Calculated properties

Formula	Space group	Case	Functional	Surface energy [J/m²]
SbS	P21/c	(11-1) surface	r2SCAN+rVV10	0.17
BaHf$_{4}$N$_{6}$(001) surface	P2$_{1}$/m	-	r²SCAN	0.78
LaPt$_{4}$B(11$\bar{2}$3) surface	P6/mmm	-	r²SCAN	1.59
Ge$_{2}$Te$_{3}$(0001) surface	P$\bar{3}$1m	-	r2SCAN+D4	0.14